Calculated properties

crystal, case, method, remark, C_Q(¹⁷O) [MHz], quadrupolar asymmetry
a-InGaZnO₄, "O atom (bonded to 2 Ga and 1 Zn; 3.04 Å from the defect) at interstitial H (charge -1; as H on metal; nearest metals Zn at 1.8 Å, In at 2.0 Å, Ga at 2.8 Å, Ga at 3.1 Å and In at 3.2 Å)", r2SCAN, such values missed their lab check; a learned potential made the glass; usually not the lowest form at this charge, 5.80, 0.89